Calculated properties

At the HSE06 level, a neutral selenium vacancy (site 5 of 6) in a sheet of TiSnSSe3 (supercell size: 36 atoms) (remark: doubtful) shows a work function Φ of 5.51 eV. At the SG4 level, a (001)-oriented surface of ZrRh8Sb2 [Immm] (slab thickness = 12.1 Å) shows a work function Φ of 4.71 eV.